Simulation summary

reaction 3 Ni(tmeda)Cl2(g) + 1/2 [AlCl3]2(g) + 9/2 H2(g) → Ni3Al(s) + 3 tmeda(g) + 9 HCl(g), tmeda: tetramethylethylenediamine
functional: CCSD(T) with measured sublimation enthalpies and rev-vdW-DF2's formation energy of the solid
reaction enthalpy at 298 K: 6.50 eV

W substituting for Al at the coincidence interface of Al-terminated θ-CuAl2(001) with Ta-terminated WC-type TaN(0001), one solute atom per 1.08 nm², matched at 3:15 surface cells, rotated by 15°, TaN strained by 0.1% and -3.7%
functional: r²SCAN
remark: this method missed its lab check; an idealized interface, with no sites tried inside the TaN; a lower, rearranged form isn't counted; the host has moments that may be an artifact; the conductor would break within itself first; the fracture surfaces are metastable
ΔW_sep per solute atom (Rice-Wang), solute on the TaN fracture surface, negative for embrittlement: 1.66 eV
solute effect on work of separation, ΔW_sep per unit area, solute on the TaN cleavage surface: 0.25 J/m^2

(Ca, Zr) co-substituted perovskite BaTiO3 (1 Ca on Ba sites and 1 Zr on Ti sites per 8 formula units), a single unstressed quasi-random cell
functional: HSE06 on r2SCAN+rVV10 geometries
remark: not checked against measurements
total energy minus the combined energy of 0.875 BaTiO3 and 0.125 CaZrO3, each in the perovskite structure: 36.6 meV per formula unit

bare (111)-oriented aluminum surface, ordered monolayer of the alcohol C10H5F17O (R-OH → RO* + ½ H2, R = 1H,1H,2H,2H-perfluorodecyl), 1-molecule cell, 3.63 molecules/nm²
functional: r2SCAN+rVV10 on rev-vdW-DF2 geometries
remark: not checked against measurements
surface work function prior to functionalisation: 4.17 eV

c-BP, rhodium substitutional on boron (Rh_B)
functional: G0W0@r2SCAN + r2SCAN relaxation energies
remark: less sure for a partly filled d or f shell; a charge may not be stable; not converged with the cell's size; not checked against measurements
acceptor level (0/-) above Ev: 1.87 eV

a single Cu adatom at an A step (with a square microfacet) of Os(0001)
functional: transition-state theory on PBEsol with r2SCAN+rVV10's prefactor
remark: the same calculation in r2SCAN+rVV10 missed its lab check on barriers
hop frequency per pathway for crossing the descending step at 25 °C: 3e+07 s⁻¹
hop frequency per pathway for crossing the descending step at 100 °C: 2.9e+08 s⁻¹
hop frequency per pathway for crossing the descending step at 250 °C: 3.8e+09 s⁻¹
hop frequency per pathway for crossing the descending step at 400 °C: 1.6e+10 s⁻¹

bare (111)-oriented gold surface, Cl atom (bonded to 3 Au of the surface) of the adsorbed product of the step TiCl4 → TiCl3* + Cl*, at a coverage of 0.86/nm²
functional: RPBE ΔSCF on r2SCAN+rVV10 geometries
remark: its lab check passed, but had no case like this; the real surface's full reconstruction is left out; the product may have lower forms
Cl 2p3/2 BE (vs. EF, one-point calibration to experiment): 197.50 eV

corundum (Al2O3), copper-calcium pair (Cu_i–Ca_Al), ground-state structure at each charge state q
functional: HSE
remark: the supercell may bias an open shell's anisotropy; not checked against measurements
defect level E(+2/+1) − Ev, hydrostatic strain with ΔV/V₀ = -1.5%: 1.139 eV
defect level E(+2/+1) − Ev, hydrostatic strain with ΔV/V₀ = +1.5%: 1.214 eV
(+2/+1) charge transition level above the VBM at -2% biaxial strain in the (001) plane: 1.085 eV
(+2/+1) charge transition level above the VBM at +2% biaxial strain in the (001) plane: 1.051 eV
thermodynamic transition level (+2/+1) relative to the valence band maximum, uniaxial stress along [100] giving -1% strain, energetically preferred orientation: 1.156 eV
thermodynamic transition level (+2/+1) relative to the valence band maximum, uniaxial stress along [100] giving +1% strain, energetically preferred orientation: 1.156 eV

amorphous In-Ga-Zn oxide (In:Ga:Zn = 2:3:1), O atom (bonded to 2 Ga and 1 Zn; 3.28 Å from the defect) at an O vacancy (charge 0; the missing O was bonded to 1 In, 2 Ga and 1 Zn; nearest metals In at 1.6 Å, Ga at 1.7 Å, Ga at 2.3 Å, Zn at 2.8 Å and Ga at 3.4 Å)
functional: HSE06 on r2SCAN geometries
remark: such values missed their lab check; a learned potential made the glass
¹⁷O QCC (C_Q): 5.73 MHz

Cl2 adsorbate on a bare β-Si3N4(0001) slab, molecular adsorption, coverage 0.67 nm⁻²
functional: r2SCAN+rVV10
remark: the surface is metastable, as it has a lower form; at best metastable, as a reacted form is lower in r2SCAN+rVV10
shortest bond from adsorbate Cl to surface Si: 2.33 Å
largest adsorption-induced change in Cl-Cl bond length: 0.155 Å

the intermediate in the aqueous cleavage of the Si-O bond of Si(OH)3-OTi(OH)3 (a cluster model of a silicate of Ti) by HF, 3 further explicit waters, etchant at 1 mol/L, associative path; at this point: adduct
functional: B3LYP-D4/C-PCM
Si(central)–O(leaving) bond length: 1.748 Å
d(Si–F) of the new bond: 1.744 Å
∠(new bond, bond to LG): 179 deg

GaN (gallium nitride), hydrogen-calcium pair (H_i–Ca_Ga), ground-state structure at each charge state q
functional: r²SCAN
remark: not checked against measurements
lowest principal elastic dipole moment at charge 0 (positive sign: defect expands the lattice): 14.0 eV
intermediate eigenvalue of the elastic dipole tensor in charge state 0 (positive for lattice expansion): 16.6 eV
elastic dipole tensor, max. principal value (q = 0, > 0 for expansion): 17.5 eV